Computed values

Compound & System & Theory & Remark & Result \\
\hline
NO adsorbed on the Mo(110) surface with 2.3 preadsorbed Cp ligands per nm² & 1.75 nm² surface supercell & rev-vdW-DF2 & this method missed its lab check on clean surfaces & adsorption energy (negative if bound) -3.96 eV \\
SiH$_{3}$–H bond-breaking step SiH$_{4}$* → SiH$_{3}$* + H* on Si-terminated NiSi$_{2}$(111) with 1.7 PF$_{3}$ nm⁻² preadsorbed & 1.15 nm² surface supercell & harmonic transition-state theory on rev-vdW-DF2 & this method missed its lab check on clean surfaces' barriers; an adsorbed state may be short-lived & log10 of the backward rate constant in s⁻¹ (300 °C, per site at unit coverages) -0.1 \\